Simulation summary

Crystal  Symmetry  Functional  Calculated E_gap [eV]
AlCdCuTe3  Cm, #8  HSE06 hybrid DFT  1.52
C5H6N4O  P2_1/c, #14  HSE06 hybrid DFT  3.51
AuNaS3  C2/c, #15  HSE06 hybrid DFT  2.33
Mg2O6ScW  P1, #1  r2SCAN+U  1.78
BrHgIO2Pb2  Cm, #8  HSE06 hybrid DFT  2.83
F6Tl2VZn  Fm-3m, #225  r2SCAN+U  1.57
AcFeCoSi2  I-4m2  HSE06 hybrid DFT  0.00
Cu2CmO4  I4_1/a, #88  r2SCAN+U  0.65